Computed values

r2SCAN gives a neutral Zn vacancy (site 4 of 4) in HgZn4S3Se2 in Imm2 (30-atom cell, from the pure elements) an E_form of 4.1 eV. WC gives a neutral native scandium interstitial (Scᵢ) in rhombohedral MoSc₂MgO₆ in R3 (40-atom cell, from the pure elements) (remark: doubtful: it includes the strain energy of another functional's geometry) an E_form of -1.4 eV. r2SCAN gives a neutral vacancy on the cadmium sublattice (VCd) (site 5 of 5) in rhombohedral Zn₂Cd₅S₄Se₃ in R3m (42-atom cell, from the pure elements) an E_form of 3.3 eV. HSE06 predicts that the neutral hydrogen interstitial (Hᵢ) in hexagonal Cu₃Pd in P6₃/mmc (24-atom cell, Pd-rich) (remark: doubtful: it includes the strain energy of another functional's geometry) has an E_form of 0.2 eV. r2SCAN gives a neutral native bromine interstitial (Brᵢ) in tetragonal TlRbClBr in P4/mmm (32-atom cell, from the pure elements) an E_form of 0.3 eV. PBEsol gives a neutral vacancy on the palladium sublattice (VPd) (10-fold site) in tetragonal BiPd₅Mn in P4/mmm (28-atom cell, from the pure elements) an E_form of 1.3 eV. vdW-DF predicts that neutral lanthanum on the barium site (LaBa) in tetragonal BiLaBa in I4/mmm (30-atom cell, from the pure elements) (remark: doubtful: it includes the strain energy of another functional's geometry) has an E_form of 0.6 eV. MACE-MPA-0 (machine-learned potential) gives a neutral vacancy on the cadmium sublattice (VCd) (next to 3 O and 1 S) in trigonal Cd₂OS in P3m1 (36-atom cell, from the pure elements) an E_form of 2.4 eV. PBEsol gives a neutral vacancy on the rhodium sublattice (VRh) in cubic PtRh₃ in Pm-3m (32-atom cell, Pt-rich) an E_form of 1.6 eV. r2SCAN gives neutral antimony on the phosphorus site (SbP) (site 4 of 4) in orthorhombic AlIn₄P₄Sb in Imm2 (30-atom cell, from the pure elements) an E_form of 0.8 eV. optB88-vdW gives a neutral H interstitial in TaNbN in P-3m1 (24-atom cell, from the pure elements) (remark: doubtful: it includes the strain energy of another functional's geometry) an E_form of 0.2 eV. HSE06 gives a neutral vacancy on the tellurium sublattice (VTe) (site 6 of 8) in monoclinic Hg₄Cd₃MgTe₈ in Pm (32-atom cell, from the pure elements) (remark: doubtful: it includes the strain energy of another functional's geometry) an E_form of 2.3 eV. HSE06 predicts that a neutral vacancy on the ruthenium sublattice (VRu) (4-fold site) in tetragonal Ru₅Nb₃B₂ in P4/mbm (40-atom cell, from the pure elements) (remark: doubtful: it includes the strain energy of another functional's geometry) has an E_form of 3.6 eV. LDA gives a neutral native gallium interstitial (Gaᵢ) in trigonal Ga₄In₄S₃Se₅ in P3m1 (48-atom cell, from the pure elements) (remark: doubtful: it includes the strain energy of another functional's geometry) an E_form of 0.8 eV. r2SCAN predicts that a neutral vacancy on the selenium sublattice (VSe) (6-fold site) in monoclinic lanthanum(III) selenide in P2₁/m (30-atom cell, Se-rich) (remark: doubtful: a label or description may not fit the structure that was computed) has an E_form of 3.3 eV. r2SCAN predicts that a neutral N vacancy (site 3 of 4) in Sn3Si3N8 in C2 (28-atom cell, from the pure elements) has an E_form of 3.2 eV. HSE06 predicts that a neutral vacancy on the rhodium sublattice (VRh) (next to 7 Al and 1 Ti) in orthorhombic Al₅Rh₆Ti in Cmmm (36-atom cell, from the pure elements) (remark: doubtful: it includes the strain energy of another functional's geometry) has an E_form of 2.2 eV. MACE-MPA-0 (machine-learned potential) gives a neutral vacancy on the tungsten sublattice (VW) in tetragonal Mo₇W in P4/mmm (32-atom cell, W-rich) an E_form of 3.0 eV. HSE06 predicts that neutral palladium on the magnesium site (PdMg) in cubic CuPdZrMg in F-43m (32-atom cell, from the pure elements) (remark: doubtful: it includes the strain energy of another functional's geometry) has an E_form of -0.1 eV. r2SCAN+SOC predicts that a neutral vacancy on the strontium sublattice (VSr) in tetragonal GaCuSrN in P4/nmm (32-atom cell, from the pure elements) (remark: doubtful: it includes the strain energy of another functional's geometry) has an E_form of 4.4 eV. rev-vdW-DF2 predicts that a neutral vacancy on the selenium sublattice (VSe) (site 3 of 3) in hexagonal WTaSe₃Te in P-6m2 (36-atom cell, from the pure elements) has an E_form of 3.6 eV. MACE-MPA-0 (machine-learned potential) predicts that a neutral vacancy on the hydrogen sublattice (VH) in cubic sodium hydride in Fm-3m (54-atom cell, H-rich) has an E_form of 0.8 eV. HSE06 gives a neutral vacancy on the cobalt sublattice (VCo) in orthorhombic dicobalt nitride in Pbcn (24-atom cell, N-rich) (remark: doubtful: it includes the strain energy of another functional's geometry) an E_form of 0.3 eV. rSCAN predicts that neutral tin on the silver site (SnAg) in tetragonal Sn₄AgSb₅ in I4/mmm (50-atom cell, from the pure elements) (remark: doubtful: it includes the strain energy of another functional's geometry) has an E_form of -0.7 eV. MACE-MPA-0 (machine-learned potential) gives a neutral vacancy on the nitrogen sublattice (VN) (site 2 of 4) in monoclinic GaInN₂ in Cc (32-atom cell, from the pure elements) an E_form of 2.5 eV. PBEsol predicts that a neutral vacancy on the cobalt sublattice (VCo) (5-fold site) in tetragonal Co₃CuY₂Ge₄ in P-4m2 (30-atom cell, from the pure elements) has an E_form of 0.6 eV. HSE06 predicts that a neutral vacancy on the rhodium sublattice (VRh) in tetragonal PtRh₄ in I4/m (30-atom cell, Pt-rich) (remark: doubtful: it includes the strain energy of another functional's geometry) has an E_form of 1.6 eV. HSE06 predicts that a neutral vacancy on the oxygen sublattice (VO) (site 3 of 4) in monoclinic SnGe₃O₈ in P2/m (48-atom cell, from the pure elements) (remark: doubtful: it includes the strain energy of another functional's geometry) has an E_form of 5.1 eV. LAK gives a neutral vacancy on the sulfur sublattice (VS) (site 3 of 3) in monoclinic SnPb₄S₅ in C2/m (30-atom cell, from the pure elements) (remark: doubtful: it includes the strain energy of another functional's geometry) an E_form of 2.3 eV. PET-OMat-S (machine-learned potential) gives neutral aluminum on the ruthenium site (AlRu) in cubic AlNiRuMn in F-43m (32-atom cell, from the pure elements) an E_form of 0.6 eV. MACE-MPA-0+D3(BJ) (machine-learned potential) gives a neutral native oxygen interstitial (Oᵢ) in tetragonal Nb₂Ti₂BaO₆ in P4/mmm (33-atom cell, from the pure elements) an E_form of -3.6 eV. PET-OMAD-S (machine-learned potential) predicts that neutral gold on the scandium site (AuSc) in rhombohedral AlZn₂Au₄Sc in R-3m (32-atom cell, from the pure elements) has an E_form of 2.1 eV.